Calculated properties

PET-OMat-S (machine-learned potential) run on ordered Ge0.25Si0.75 (space group No. 156), +0.8% equibiaxial strain in (0001) finished: volume = 21.4 A^3/atom